DFT results

| Compound | Symmetry | Case | Theory | Remark | Result |
|---|---|---|---|---|---|
| IrAl | Pm3̄m | free-standing 0.21 nm thick (110) film, 1-atomic-layer slab, [11̄0] transport direction, 300 K | RPBE on rescaled r2SCAN geometries | not checked against measurements | ballistic conductance per width 3.84 G₀/nm; ballistic conductance per cross-sectional area 1.39 ×10¹⁵ S/m²; ratio to the bulk's ballistic conductance per area 4.32; ratio to the bulk's conductivity (at the same constant relaxation time) 5.18; share of the ballistic conductance in the majority spin channel 46 % |
| Co | Fm-3m | free-standing 0.73 nm thick (110) film, 6 atomic layers, 300 K, current along [001] | PBEsol | not checked against measurements | ballistic conductance per width (Fermi level shifted by -0.2 eV) 11.9 G₀/nm; ballistic conductance per width (Fermi level shifted by -0.1 eV) 12.4 G₀/nm; ballistic conductance per width (Fermi level shifted by +0.1 eV) 13.0 G₀/nm; ballistic conductance per width (Fermi level shifted by +0.2 eV) 14.0 G₀/nm |
| Mo | Im3̄m | free-standing 1.12 nm thick (110) film, [11̄1̄] transport, 5 ML slab, 300 K | PBEsol + non-self-consistent spin-orbit coupling on rescaled r2SCAN geometries | not checked against measurements | ballistic conductance per width (Fermi level shifted by -0.2 eV) 18.9 G₀/nm; ballistic conductance per width (Fermi level shifted by -0.1 eV) 19.1 G₀/nm; ballistic conductance per width (Fermi level shifted by +0.1 eV) 22.5 G₀/nm; ballistic conductance per width (Fermi level shifted by +0.2 eV) 25.3 G₀/nm |
| RuAl | Pm3̄m | free-standing 1.05 nm thick (110) film, thickness: 5 atomic layers, top-side adsorbate: ordered O at 7.9 atoms/nm², temperature: 300 K, transport direction: [001] | PBEsol on rescaled r2SCAN geometries | not checked against measurements; functionals differ widely on its moments | ballistic conductance per width 16.4 G₀/nm; ballistic conductance per cross-sectional area 1.21 ×10¹⁵ S/m²; ratio to the bulk's ballistic conductance per area 0.942; ratio to the bulk's conductivity (at the same constant relaxation time) 0.606; ratio to the clean film's ballistic conductance (along the same crystal direction) 1.03 |
| Rh | Fm3̄m | free-standing 0.27 nm thick (110) film, [001] transport, 2 ML slab, 300 K | RPBE on rescaled r2SCAN geometries | not checked against measurements | ballistic conductance per width (Fermi level shifted by -0.2 eV) 4.61 G₀/nm; ballistic conductance per width (Fermi level shifted by -0.1 eV) 4.49 G₀/nm; ballistic conductance per width (Fermi level shifted by +0.1 eV) 5.63 G₀/nm; ballistic conductance per width (Fermi level shifted by +0.2 eV) 6.34 G₀/nm |
| CuAl2 | I4/mcm | free-standing 1.1 nm thick (100) film, 11 atomic layers, both faces Al-terminated and cut 1.09 Å above the next Al layer, 300 K, current along [001] | r2SCAN | not checked against measurements | ballistic conductance per width 13.3 G₀/nm; ballistic conductance per cross-sectional area 0.938 ×10¹⁵ S/m²; ratio to the bulk's ballistic conductance per area 0.842; ratio to the bulk's conductivity (at the same constant relaxation time) 0.742 |
| NiAl | Pm3̄m | free-standing 1.21 nm thick (110) film, [11̄0] transport, 6 ML slab, 300 K | RPBE on rescaled r2SCAN geometries | not checked against measurements | ballistic conductance per width 13.9 G₀/nm; ballistic conductance per cross-sectional area 0.871 ×10¹⁵ S/m²; ratio to the bulk's ballistic conductance per area 0.874; ratio to the bulk's conductivity (at the same constant relaxation time) 0.780 |
| Cu | Fm3̄m | free-standing 2.27 nm thick (111) film, [101̄] transport, 11 ML slab, 300 K | r2SCAN | not checked against measurements | ballistic conductance per width (Fermi level shifted by -0.2 eV) 33.8 G₀/nm; ballistic conductance per width (Fermi level shifted by -0.1 eV) 34.2 G₀/nm; ballistic conductance per width (Fermi level shifted by +0.1 eV) 34.9 G₀/nm; ballistic conductance per width (Fermi level shifted by +0.2 eV) 34.8 G₀/nm |
| TiAl | P4/mmm | free-standing 1.83 nm thick (001) film, indices of the four-atom cell, 9 atomic layers, both faces Al-terminated, 300 K, current along [100] | r2SCAN | not checked against measurements | ballistic conductance per width 15.6 G₀/nm; ballistic conductance per cross-sectional area 0.660 ×10¹⁵ S/m²; ratio to the bulk's ballistic conductance per area 0.774; ratio to the bulk's conductivity (at the same constant relaxation time) 0.731 |
| WC | P6̄m2 | free-standing 1.77 nm thick (10-10) film, 14 atomic layers thick, inequivalent surfaces, C termination on top, current in the [12̄10] direction at 300 K | RPBE on rescaled r2SCAN geometries | not checked against measurements; functionals differ widely on its moments | ballistic conductance per width 13.1 G₀/nm; ballistic conductance per cross-sectional area 0.571 ×10¹⁵ S/m²; ratio to the bulk's ballistic conductance per area 2.08; ratio to the bulk's conductivity (at the same constant relaxation time) 2.16; share of the ballistic conductance in the better-conducting spin channel 51 % |
| Ag | Fm3̄m | free-standing 1.19 nm thick (111) film, [101̄] transport, 5 ML slab, 300 K | RPBE on rescaled r2SCAN geometries | not checked against measurements | ballistic conductance per width (Fermi level shifted by -0.2 eV) 13.2 G₀/nm; ballistic conductance per width (Fermi level shifted by -0.1 eV) 13.6 G₀/nm; ballistic conductance per width (Fermi level shifted by +0.1 eV) 13.9 G₀/nm; ballistic conductance per width (Fermi level shifted by +0.2 eV) 13.9 G₀/nm |
| MoP | P-6m2 | free-standing 0.8 nm thick (0001) film, 5 atomic layers, both faces Mo-terminated, with 5.5 H atoms/nm² adsorbed in an ordered layer on the top face, 300 K, current along [11-20] | PBEsol + non-self-consistent spin-orbit coupling on rescaled r2SCAN geometries | not checked against measurements; functionals differ widely on its moments | ballistic conductance per width 7.64 G₀/nm; ballistic conductance per cross-sectional area 0.750 ×10¹⁵ S/m²; ratio to the bulk's ballistic conductance per area 1.20; ratio to the bulk's conductivity (at the same constant relaxation time) 0.443; ratio to the clean film's ballistic conductance (along the same crystal direction) 0.742 |
| NiSi₂ | Fm3̄m | free-standing 2.18 nm thick (111) film, 21-atomic-layer slab, both surfaces Si-terminated, unrelaxed spacing of 0.78 Å to the subsurface Ni layer, T = 300 K, transport along [12̄1] | PBEsol on rescaled r2SCAN geometries | not checked against measurements | ballistic conductance per width 14.6 G₀/nm; ballistic conductance per cross-sectional area 0.518 ×10¹⁵ S/m²; ratio to the bulk's ballistic conductance per area 0.851; ratio to the bulk's conductivity (at the same constant relaxation time) 0.679 |
| Ir | Fm-3m | free-standing 1.78 nm thick (111) film, 8 atomic layers, 300 K, current along [10-1] | PBEsol on rescaled r2SCAN geometries | not checked against measurements | ballistic conductance per width (Fermi level shifted by -0.2 eV) 42.3 G₀/nm; ballistic conductance per width (Fermi level shifted by -0.1 eV) 40.7 G₀/nm; ballistic conductance per width (Fermi level shifted by +0.1 eV) 38.4 G₀/nm; ballistic conductance per width (Fermi level shifted by +0.2 eV) 37.6 G₀/nm |
| CoSi₂ | Fm3̄m | free-standing 0.71 nm thick (100) film, 5 atomic layers thick, Si-terminated top and bottom, top side covered with 7.1 ordered H adatoms per nm², current in the [011] direction at 300 K | r2SCAN | not checked against measurements | ballistic conductance per width (Fermi level shifted by -0.2 eV) 7.87 G₀/nm; ballistic conductance per width (Fermi level shifted by -0.1 eV) 6.89 G₀/nm; ballistic conductance per width (Fermi level shifted by +0.1 eV) 6.85 G₀/nm; ballistic conductance per width (Fermi level shifted by +0.2 eV) 7.07 G₀/nm |
| Au | Fm3̄m | free-standing 1.24 nm thick (100) film, [001] transport, 6 ML slab, 300 K | r2SCAN | not checked against measurements | ballistic conductance per width (Fermi level shifted by -0.2 eV) 12.7 G₀/nm; ballistic conductance per width (Fermi level shifted by -0.1 eV) 12.7 G₀/nm; ballistic conductance per width (Fermi level shifted by +0.1 eV) 13.1 G₀/nm; ballistic conductance per width (Fermi level shifted by +0.2 eV) 13.2 G₀/nm |
| Mo₃Al | Pm3̄n | free-standing 0.75 nm thick (111) film, 11-atomic-layer slab, Al termination on both surfaces, 300 K, current ∥ [101̄] | PBEsol + non-self-consistent spin-orbit coupling on rescaled r2SCAN geometries | not checked against measurements | ballistic conductance per width 2.24 G₀/nm; ballistic conductance per cross-sectional area 0.233 ×10¹⁵ S/m²; ratio to the bulk's ballistic conductance per area 0.483; ratio to the bulk's conductivity (at the same constant relaxation time) 0.109 |
| Nb | Im-3m | free-standing 0.67 nm thick (111) film, 7 atomic layers, 300 K, current along [1-21] | RPBE on rescaled r2SCAN geometries | not checked against measurements; functionals differ widely on its moments | ballistic conductance per width 5.89 G₀/nm; ballistic conductance per cross-sectional area 0.676 ×10¹⁵ S/m²; ratio to the bulk's ballistic conductance per area 0.366; ratio to the bulk's conductivity (at the same constant relaxation time) 0.210 |
| TiSi | Pnma | free-standing 0.91 nm thick (010) film, 5 atomic layers, 300 K, current along [001] | r2SCAN | not checked against measurements; very sensitive to the Fermi level | ballistic conductance per width 1.83 G₀/nm; ballistic conductance per cross-sectional area 0.156 ×10¹⁵ S/m²; ratio to the bulk's ballistic conductance per area 0.674; ratio to the bulk's conductivity (at the same constant relaxation time) 0.350 |
| Os | P6₃/mmc | free-standing 0.43 nm thick (0001) film, [11̄00] transport, 2 ML slab, 300 K | PBEsol on rescaled r2SCAN geometries | not checked against measurements | ballistic conductance per width 9.27 G₀/nm; ballistic conductance per cross-sectional area 1.67 ×10¹⁵ S/m²; ratio to the bulk's ballistic conductance per area 1.47; ratio to the bulk's conductivity (at the same constant relaxation time) 1.07 |
| W | Im3̄m | free-standing 0.45 nm thick (110) film, [001] transport, 2 ML slab, 300 K | PBEsol + non-self-consistent spin-orbit coupling on rescaled r2SCAN geometries | not checked against measurements | ballistic conductance per width 8.64 G₀/nm; ballistic conductance per cross-sectional area 1.50 ×10¹⁵ S/m²; ratio to the bulk's ballistic conductance per area 1.68; ratio to the bulk's conductivity (at the same constant relaxation time) 1.17 |
| TiSi2 | Fddd | free-standing 0.5 nm thick (111) film, with a the shortest axis and c the longest, 8 atomic layers, both faces Si-terminated and cut 0.28 Å above the next Si layer, 300 K, current along [10-1] | r2SCAN | not checked against measurements; partly reconstructed from the ideal cut | ballistic conductance per width (Fermi level shifted by -0.2 eV) 3.35 G₀/nm; ballistic conductance per width (Fermi level shifted by -0.1 eV) 3.33 G₀/nm; ballistic conductance per width (Fermi level shifted by +0.1 eV) 3.07 G₀/nm; ballistic conductance per width (Fermi level shifted by +0.2 eV) 2.83 G₀/nm |
| Ta | Im3̄m | free-standing 0.7 nm thick (110) film, thickness: 3 atomic layers, top-side adsorbate: ordered Cl at 6.5 atoms/nm², temperature: 300 K, transport direction: [001] | PBEsol + non-self-consistent spin-orbit coupling on rescaled r2SCAN geometries | not checked against measurements | ballistic conductance per width (Fermi level shifted by -0.2 eV) 12.7 G₀/nm; ballistic conductance per width (Fermi level shifted by -0.1 eV) 11.8 G₀/nm; ballistic conductance per width (Fermi level shifted by +0.1 eV) 11.0 G₀/nm; ballistic conductance per width (Fermi level shifted by +0.2 eV) 10.7 G₀/nm |
| RhAl | Pm3̄m | free-standing 2.95 nm thick (110) film, [001] transport, 14 ML slab, 300 K | PBEsol + non-self-consistent spin-orbit coupling on rescaled r2SCAN geometries | not checked against measurements | ballistic conductance per width 19.1 G₀/nm; ballistic conductance per cross-sectional area 0.502 ×10¹⁵ S/m²; ratio to the bulk's ballistic conductance per area 1.05; ratio to the bulk's conductivity (at the same constant relaxation time) 0.893 |
| RuSi | Pm3̄m | free-standing 0.21 nm thick (110) film, 1-atomic-layer slab, [001] transport direction, 300 K | PBEsol on rescaled r2SCAN geometries | not checked against measurements | ballistic conductance per width (Fermi level shifted by -0.2 eV) 3.54 G₀/nm; ballistic conductance per width (Fermi level shifted by -0.1 eV) 3.73 G₀/nm; ballistic conductance per width (Fermi level shifted by +0.1 eV) 4.24 G₀/nm; ballistic conductance per width (Fermi level shifted by +0.2 eV) 4.22 G₀/nm |
| NiSi | Pnma | free-standing 0.67 nm thick (010) film, [001] transport, 4 ML slab, 300 K | r2SCAN | not checked against measurements | ballistic conductance per width (Fermi level shifted by -0.2 eV) 4.09 G₀/nm; ballistic conductance per width (Fermi level shifted by -0.1 eV) 3.80 G₀/nm; ballistic conductance per width (Fermi level shifted by +0.1 eV) 4.29 G₀/nm; ballistic conductance per width (Fermi level shifted by +0.2 eV) 4.41 G₀/nm |
| Pt | Fm-3m | free-standing 1.18 nm thick (100) film, 6 atomic layers, 300 K, current along [001] | RPBE on rescaled PBEsol geometries | not checked against measurements | ballistic conductance per width (Fermi level shifted by -0.2 eV) 27.4 G₀/nm; ballistic conductance per width (Fermi level shifted by -0.1 eV) 25.4 G₀/nm; ballistic conductance per width (Fermi level shifted by +0.1 eV) 19.9 G₀/nm; ballistic conductance per width (Fermi level shifted by +0.2 eV) 18.2 G₀/nm |
| WSi₂ | I4/mmm | free-standing 1.95 nm thick (001) film, 15-atomic-layer slab, both surfaces Si-terminated, unrelaxed spacing of 1.29 Å to the subsurface W layer, T = 300 K, transport along [010] | r2SCAN | not checked against measurements | ballistic conductance per width 5.73 G₀/nm; ballistic conductance per cross-sectional area 0.227 ×10¹⁵ S/m²; ratio to the bulk's ballistic conductance per area 1.77; ratio to the bulk's conductivity (at the same constant relaxation time) 1.37 |
| Al₃Sc | Pm3̄m | free-standing 0.71 nm thick (111) film, [12̄1] transport, 3 ML slab, 300 K | r2SCAN | not checked against measurements; very sensitive to the Fermi level | ballistic conductance per width 2.99 G₀/nm; ballistic conductance per cross-sectional area 0.327 ×10¹⁵ S/m²; ratio to the bulk's ballistic conductance per area 0.581; ratio to the bulk's conductivity (at the same constant relaxation time) 0.252 |
| NbAs | I41md | free-standing 0.69 nm thick (100) film, 4 atomic layers, 300 K, current along [010] | r2SCAN | not checked against measurements; a slightly lower magnetic state may exist | ballistic conductance per width 3.76 G₀/nm; ballistic conductance per cross-sectional area 0.420 ×10¹⁵ S/m²; ratio to the bulk's ballistic conductance per area 8.33; ratio to the bulk's conductivity (at the same constant relaxation time) 3.49 |
| Al | Fm3̄m | free-standing 0.4 nm thick (100) film, [011] transport, 2 ML slab, 300 K | RPBE on rescaled r2SCAN geometries | not checked against measurements | ballistic conductance per width (Fermi level shifted by -0.2 eV) 8.15 G₀/nm; ballistic conductance per width (Fermi level shifted by -0.1 eV) 8.17 G₀/nm; ballistic conductance per width (Fermi level shifted by +0.1 eV) 8.75 G₀/nm; ballistic conductance per width (Fermi level shifted by +0.2 eV) 9.29 G₀/nm |
| RhSi | P213 | free-standing 0.54 nm thick (111) film, 8 atomic layers, unlike faces with the top one Rh-terminated and cut 0.81 Å above the next Si layer, 300 K, current along [10-1] | r2SCAN | not checked against measurements | ballistic conductance per width 2.55 G₀/nm; ballistic conductance per cross-sectional area 0.365 ×10¹⁵ S/m²; ratio to the bulk's ballistic conductance per area 3.72; ratio to the bulk's conductivity (at the same constant relaxation time) 2.36 |